| formula | space group | system | theory | remark | result |
|---|---|---|---|---|---|
| LaTaO4 | Cmc21 | Rh substituting for Ta, 1 in 4 | HSE06 hybrid DFT | doubtful | calculated largest energy gap near the Fermi level 1.788 eV |
| Hg2ZnSTe2 | I-4m2 | (100) surface, 4.3 Å film | r2SCAN meta-GGA | - | surface energy γ 0.17 J/m^2 |
| RbCuCl₃ (1 0 0) | I4/mcm, #140 | 7.0 Å thick layer | BEEF-vdW | doubtful: it includes the strain energy of another functional's geometry | surface energy γ 0.15 J/m^2 |
| Y5Ga3 | C2/m | neutral Y vacancy (site 4 of 4), 32-atom cell | DFT (PBEsol) | - | mean density of states in a window of roughly ±0.4 eV centred on EF 1.035 states/eV per atom |
| Nb₄GaTe₆Se₂ | Imm2, #44 | neutral Nb on the Te site (site 2 of 3), periodic cell with 26 atoms | r2SCAN meta-GGA | - | mean density of states in a window of roughly ±0.4 eV centred on EF 0.461 states/eV per atom |
| Ti₂NbSi₆ | C222, #21 | neutral Nb on the Si site (10-fold site), periodic cell with 36 atoms | r2SCAN meta-GGA | - | mean density of states in a window of roughly ±0.4 eV centred on EF 0.355 states/eV per atom |
| Nb2Rh | I4/mcm | - | HISS | - | mean density of states in a window of roughly ±0.2 eV centred on EF 0.635 states/eV per atom |
| Pt₆Ni₅Si (0 1 0) | Cmmm, #65 | 5.8 Å thick layer | PBEsol+DMFT | - | max. long-lived d moment (PM state) 0.758 μB; highest instantaneous on-site magnetic moment of the d electrons 1.071 μB; quasiparticle mass enhancement 3.017 |
| SiBiTe₃ | - | neutral Si on the Bi site in a sheet, periodic cell with 30 atoms | optB86b-vdW | - | calculated largest energy gap near the Fermi level 0.674 eV; calculated gap between the highest occupied and lowest unoccupied levels 0.000 eV |
| InGa₂Al₂P₅ (1 0 0) | I-4m2, #119 | 3.9 Å thick layer | r2SCAN+D3(BJ) | - | EA 3.69 eV |
| CaCu₄In | F-43m, #216 | neutral In on the Cu site, periodic cell with 24 atoms | r2SCAN meta-GGA | - | mean density of states in a window of roughly ±0.4 eV centred on EF 0.304 states/eV per atom |
| AgAl | P3m1, #156 | Au-for-Ag substitution (site 3 of 3), x_Au = 16.7% | r2SCAN+SOC | - | mean density of states in a window of roughly ±0.4 eV centred on EF 0.313 states/eV per atom |